Calculated properties

[r2SCAN+rVV10] NH2/NH-terminated a-Si3N4 (4.3 NH2 nm⁻², 4.3 NH nm⁻²), etch step (*N)3Si(NH2) + H2O(g) → (*N)2Si(NH2)(OH) + *NH (H2O breaking the Si-N back bond), at the silicon atom originally bound to nitrogen at 1.73, 1.73, 1.79 and 1.79 Å, with the 1.79 Å bond being cleaved, 1.16 nm² slab model (remark: its edge-sharing tetrahedra may be unusually reactive; one patch of a glass that a learned potential made; one site of one small amorphous model; the surface is metastable, as it has a lower form): ZPE correction to ΔE_rxn (product relative to separated reactants) = 0.13 eV
[r2SCAN+rVV10] a-SiOCN (11 at.% H, Si40O40N18C10H14 supercell), reaction Si-N + H2O → Si-OH + H-N of one molecule with one Si-N bond, one representative bond, r = 1.73 Å, attacked atom Si (neighbors O ×2, N ×1, C ×1), leaving atom N (neighbors Si ×3, angles to the bond 116°/118°) (remark: the glass is a bond-switching model; the attacked bond doesn't fully break): ZPE(products) − ZPE(free reactant molecule) − ZPE(empty glass) = 0.15 eV
[r2SCAN+rVV10] clean Si(001)-2×1, strained by −3.0% in its plane, with its top layer of Sb, reaction 2 Sb (top layer) → Sb2(g) + a dimer vacancy (desorption of a group V dimer) at the two atoms of one dimer (bare Sb and bare Sb), 2.22 nm² surface cell (remark: for the first to leave a perfect terrace): zero-point vibrational contribution to the energy of reaction to the separated products = -0.07 eV
[r2SCAN+rVV10] Si(111) with one H on each top Si atom, etch step (*Si)3SiF + F2(g) → (*Si)2SiF2 + *SiF (F2 breaking the Si-Si back bond), 1.15 nm² surface cell: ZPVE correction to ΔE_rxn (product relative to separated reactants) = 0.08 eV
[r2SCAN+rVV10] bare C54-TiSi2(001), etch step HBr(g) → Br (on 1 Ti) + H (on 1 Si and 1 Ti) (HBr breaking its H-Br bond), 1.57 nm² surface cell (remark: the surface is metastable, as it has a lower form): ZPVE correction to ΔE_rxn (product relative to separated reactants) = 0.05 eV
[r2SCAN+rVV10] otherwise H-covered Si(110), reaction Ge2H6(g) → GeH3* + GeH3* (dissociative adsorption; GeH3 goes to the Si atom and GeH3 to the Ge atom) at two bonded surface atoms (bare Si and bare Ge), 1.25 nm² cell (remark: other bonds change too; the product isn't quite the equation's): ZPE(product) − ZPE(separated reactants) = 0.00 eV
[r2SCAN+rVV10] Cl-covered Ru(0001) (1.0 Cl atoms per nm² on the terrace), etch step *RuO2Cl + *Cl → RuO2Cl2(g) (the Ru is an adatom, and takes Cl from the terrace), 1.01 nm² surface cell (remark: the initial surface has a lower form): ΔZPE for the step to the separated products = -0.02 eV
[r2SCAN+rVV10] clean AlN(0001) (2×2) Al-adatom surface, reaction Al(CH3)3(g) → Al(CH3)2* + CH3* (dissociative adsorption; Al(CH3)2 goes to the Al rest atom and CH3 to the Al adatom) at an adatom and the nearest rest atom (bare Al and bare Al), 1.00 nm² supercell: zero-point correction to the reaction energy (from the separated reactants to the product) = -0.01 eV
[r2SCAN+rVV10] a-HfO2, reaction Hf-O + H2 → Hf-H + H-O of one molecule with one Hf-O bond, attack on the Hf of an HfO7 unit at one 1.92 Å bond chosen for a low saddle point, leaving O shared by 2 Hf with a bridging angle of 113° (remark: a learned potential made the glass; other bonds change too; the attacked bond doesn't fully break): ZPE(products) − ZPE(free reactant molecule) − ZPE(empty glass) = 0.24 eV
[r2SCAN+rVV10] alpha-AlF3 (01-12), 6-fold coordinated site, ligand transfer F* + BCl3 → Cl* + BFCl2, which hands Cl to a top Al atom (originally bonded to 6 F; already with 1 Cl in place of as many F), 1.92 nm² surface cell (remark: the ligand ends on another atom): zero-point energy correction to the reaction energy, from separated reactants to separated products = 0.01 eV
[r2SCAN+rVV10] SiO2 (amorphous, Si:OH = 6:1, model formula Si36O75H6), reaction Si-OH + NH3 → Si-NH2 + H2O of one molecule with one Si-OH bond, attack on the Si of one SiO4 unit, at a 1.62 Å bond selected for a low-lying product, leaving O attached to 1 H and 1 Si at an angle of 114° (remark: the glass is a bond-switching model): ZPVE correction to the reaction energy (free molecule and guest-free glass as reactants, by-product released to the gas phase) = -0.02 eV
[r2SCAN+rVV10] hydroxylated (0001) surface of α-Al2O3 with a bridging OH density of 15.3 nm⁻², reaction O-H* + Hf(NEt2)4 → O-Hf(NEt2)3* + HNEt2 (first ligand exchange), 1.37 nm² surface cell (remark: other bonds change too): zero-point energy correction to the reaction energy from the separated reactants to the separated products = 0.00 eV
[r2SCAN+rVV10] Ir(111) with 3.9 Cl per nm² on its terrace, etch step *IrCl3 + *Cl → IrCl4(g) (the Ir is an adatom, and takes Cl from the terrace), 1.02 nm² cell (remark: the open-shell product is less sure): ΔZPE for the step to the separated products = -0.02 eV
[r2SCAN+rVV10] H-terminated Ge(110) (one H per surface Ge atom), etch step (*Ge)(*GeH)2GeCl + HCl(g) → (*Ge)(*GeH)GeCl2 + *GeH2 (HCl breaking the Ge-Ge chain bond), 1.36 nm² surface cell: ZPE correction to ΔE_rxn (product relative to separated reactants) = 0.05 eV
[r2SCAN+rVV10] wurtzite-phase ZnO (10-10) surface without adsorbates, etch step *Zn + *OH + HCl(g) → *Zn-Cl + H2O(g) (HCl turning OH into H2O; once the site has reacted with 1 HCl), 1.34 nm² surface cell: zero-point energy correction to the reaction energy from separated reactants to separated products = 0.04 eV
[r2SCAN+rVV10] amorphous Si2N2O with 1.7 NH2, 3.4 OH and 3.4 NH per nm², etch step (*NH)2(*O)Si(OH) + HF(g) → (*NH)(*O)SiF(OH) + *NH2 (HF breaking the Si-N back bond, with a neighbouring group of the surface as the proton's relay), at the Si that starts bonded to O at 1.62, O at 1.66, N at 1.70 and N at 1.73 Å, whose 1.70 Å bond breaks, 1.18 nm² cell (remark: its edge-sharing tetrahedra may be unusually reactive; one patch of a glass that a learned potential made; one site of one small amorphous model; the surface is metastable, as it has a lower form): ZPE correction to ΔE_rxn (product relative to separated reactants) = 0.14 eV